DFT results

According to GFN1-xTB (tight binding), InGaAsP in P$\bar{4}$m2 (under uniaxial strain of +1.5% in the [001] direction) has a volume of 24.6 Å³ per atom.
According to DFT-PBEsol, 10H-SiC in P3m1 (-1% uniaxial strain along [0001]) has a static dielectric constant of 10.6. In the lab, unstrained SiC (α, P63mc) shows a static permittivity of 9.7 (298 K, DC).